r2SCAN with half a core hole run on amorphous oxide of In and Zn in the atomic ratio 1:1, O atom (neighbours Zn at 2.03 Å (which has 4 O), In at 2.10 Å (5 O), Zn at 2.10 Å (4 O), In at 2.20 Å (5 O)), defect-free, quenched sample 7, 1 eV broadening, energy scale calibrated to ZnO's measured peak (remark: not checked against measurements; a learned potential made the glass) finished: O K-edge absorption intensity at the top of peak 1 of 4 (as a cross section) = 0.94 Mb, σ_abs at O K-edge peak 2 of 4 = 0.97 Mb, σ_abs at the 3rd of 4 O K-edge peaks = 0.75 Mb, O K-edge NEXAFS peak height (absolute cross section, 4th of 4 peaks) = 0.55 Mb
LAK with a full core hole on r2SCAN geometries run on amorphous multicomponent oxide with In, Ga and Zn cations in a mole ratio of 2:1:3, O atom (of a hydroxyl; neighbours Ga at 2.04 Å (which has 5 O), Zn at 2.17 Å (6 O), In at 2.36 Å (5 O); H at 0.972 Å; 0.97 Å from the defect) at interstitial H (charge +1; as a hydroxyl; nearest metals Ga at 2.5 Å, In at 2.5 Å, Ga at 2.8 Å, Zn at 2.9 Å and In at 2.9 Å), 1 eV broadening, energy scale calibrated to ZnO's measured peak (remark: not checked against measurements; a learned potential made the glass) finished: O K-edge absorption intensity at the top of peak 1 of 3 (as a cross section) = 1.13 Mb, σ_abs at O K-edge peak 2 of 3 = 1.27 Mb, σ_abs at the 3rd of 3 O K-edge peaks = 0.65 Mb